Computed values

With HSE06 hybrid DFT, we obtain for Cu3Ag3Al2 in Pmm2 (1 + 1 superlattice) a V/N of 14.8 Å3/atom.
With r2SCAN-L, we obtain for ordered Zr0.5Ti0.5Te in P-6m2, hexagonal (1 + 1 superlattice) a V/N of 22.9 Å3/atom.
Calculations on Pd2V in Immm, orthorhombic with RPA@PBEsol (remark: doubtful: it includes the strain energy of another functional's geometry) yield an enthalpy of formation of -0.35 eV per atom.
With r2SCAN meta-GGA, we obtain for TiTaSi in P4/mbm, tetragonal (1 + 1 superlattice) an enthalpy of formation of -0.70 eV per atom.
Calculations on YPtSi2 in Cmcm with PET-OMAD-S (machine-learned potential) yield a bulk modulus of 127 GPa.
With DFT (PBEsol), we obtain for PdNiCuTa in P21/m, monoclinic (1 + 1 superlattice) an enthalpy of formation of -0.24 eV per atom.
With DFT (PBEsol), we obtain for PdErAsP in P4/nmm, tetragonal a magnetic moment of 0.60 μB per atom.
With WC, we obtain for Ni4Si in Cmmm, orthorhombic (remark: doubtful: it includes the strain energy of another functional's geometry) an enthalpy of formation of -0.21 eV per atom.
Calculations on Cu2C2N2SeS in P3m1 (1 + 1 superlattice) with HSE06 hybrid DFT yield a calculated density of 3.135 g/cm^3, a mean NN distance of 1.496 Å, a cell parameter a of 4.001 Å, a c of 11.08 Å, an average S nearest-neighbor distance of 1.657 Å and an average Se nearest-neighbor distance of 1.818 Å.
With HSE06 hybrid DFT, we obtain for ordered K0.5Rb0.5BrF in Cmme, orthorhombic (2 + 2 superlattice) a calculated bandgap energy of 3.53 eV.
With HSE06 hybrid DFT, we obtain for MgZnPN3 in Cm (1 + 1 superlattice) a V/N of 10.6 Å3/atom.
Calculations on AgAsS in Pnma, orthorhombic with DFT (PBEsol) yield an enthalpy of formation of -0.06 eV per atom.
Calculations on ordered YSn0.5Ge0.5 in C2/m, monoclinic (4 + 4 superlattice) with HISS yield a calculated bandgap energy of 0.00 eV.
Calculations on a 2D sheet of Te2Se (two layers, parallel, Te over Te) with rVV10 (remark: doubtful: a label or description may not fit the structure that was computed) yield a binding energy per unit area between the two layers of 0.450 J/m2.
With PBE0, we obtain for 2H-GaCuO2 a calculated bandgap energy of 3.17 eV. As measured, GaCuO2 (delafossite) has an optical gap of 3.6 eV (direct absorption edge).
With WC, we obtain for CrMnTi4 in Cmmm, orthorhombic (1 + 1 superlattice) a DOS within ~0.4 eV of EF of 1.528 states/eV per atom.
With r2SCAN meta-GGA, we obtain for ordered PtPdNiAl0.5Ga0.5 in Pmmm, orthorhombic (1 + 1 superlattice) a magnetic moment of 0.21 μB per atom.
Calculations on ZnZr2N in Cmcm, orthorhombic with SG4 (remark: doubtful: it includes the strain energy of another functional's geometry) yield an enthalpy of formation of -1.12 eV per atom.
With HSEsol, we obtain for CuPdSe4 in P2/m, monoclinic a V/N of 20.4 Å3/atom.
With DFT (PBEsol), we obtain for ordered Pd3Se0.5S0.5 in Amm2, orthorhombic (1 + 1 superlattice) an enthalpy of formation of -0.21 eV per atom.
Calculations on GaAg3Ca2 in R-3m, rhombohedral with HSE06 hybrid DFT yield a DOS within ~0.4 eV of EF of 0.419 states/eV per atom.
Calculations on AuCuNi6 in P2/c, monoclinic (2 + 2 superlattice) with DFT (PBEsol) yield a V/N of 11.4 Å3/atom.
Calculations on PbSnPd6 in Fm-3m, cubic (1 + 1 superlattice) with vdW-DF3-opt2 (remark: doubtful: it includes the strain energy of another functional's geometry) yield an enthalpy of formation of -0.40 eV per atom.
Calculations on ordered K0.5Na0.5CuTe0.5Se0.5 in P-3m1, trigonal (2 + 2 superlattice) with HSE06 hybrid DFT yield a V/N of 24.5 Å3/atom.
With MACE-MPA-0 (machine-learned potential), we obtain for FePtCo2Mn4Pd4 in P1 (2 + 2 superlattice) (remark: not the ground state) a ΘD (elastic) of 315.9 K.
Calculations on MoCrO4 in R3m, rhombohedral (1 + 1 superlattice) with DFT-LDA (remark: doubtful: it includes the strain energy of another functional's geometry) yield an enthalpy of formation of -2.13 eV per atom.
Calculations on IrNiTa2P2 in Pmn21, orthorhombic (2 + 2 superlattice) with MACE-MPA-0 (machine-learned potential) yield an enthalpy of formation of -0.71 eV per atom.
With rMS-RPBEl, we obtain for InPtTi in P63/mmc, hexagonal (remark: doubtful: it includes the strain energy of another functional's geometry) an enthalpy of formation of -0.62 eV per atom.
Calculations on BaPb2 in P-3m1 with DFT (PBEsol) yield a second-order elastic constant C44 of 25.63 GPa, a VRH Poisson's ratio of 0.287, a longitudinal wave speed cL in a polycrystal of 2.575 km s⁻¹, a transverse elastic wave velocity in the polycrystal of 1.408 km s⁻¹ and a ΘD (elastic) of 141.0 K.
Calculations on Ni3Pd3Sn2 in Pmm2 (1 + 1 superlattice) with MACE-MPA-0 (machine-learned potential) yield a bulk modulus of 146 GPa.
Calculations on AuCuRb2C4 in P4/mmm, tetragonal (3 + 3 superlattice) with r2SCAN meta-GGA yield a median energy of optical transitions of 4.895 eV.
With HLE16, we obtain for HfAuIn in F-43m a calculated bandgap energy of 0.40 eV.